First-principles data

| crystal | space group | theory | n(K 3p) per atom summed over filled states | DOS-weighted average of E − E_VBM over occupied K 3p states [eV] | n(In 5s) per atom summed over filled states | DOS-weighted average of E − E_VBM over occupied In 5s states [eV] | n(In 5p) per atom summed over filled states | n(Ga 4s) per atom summed over filled states |
|---|---|---|---|---|---|---|---|---|
| ordered KIn₀.₅Ga₀.₅Br₂ | P2/m, No. 10 | r²SCAN+rVV10 | 6.0 | -12.94 | 1.9 | -2.16 | 0.8 | 2.0 |